Simulation summary

1. defect complex of C_O and H near the interface of amorphous Al$_2$O$_3$ on amorphous InGaZn$_4$O$_7$, within non-crystalline InGaZn$_4$O$_7$, 6.6 Å from interface no. 1: TASK (remark: one site in one model; a metastable level in HSE06; the glass itself may hold the carrier; the passivant doesn't stay bonded at the defect; includes a wider rearrangement of the stack; the same calculation in HSE06 missed its lab check) (+3/+2) charge transition level above the VBM of amorphous InGaZn$_4$O$_7$ 1.85 eV, (+2/+1) charge transition level above the VBM of amorphous InGaZn$_4$O$_7$ 1.54 eV, (0/-1) charge transition level above the VBM of amorphous InGaZn$_4$O$_7$ 0.87 eV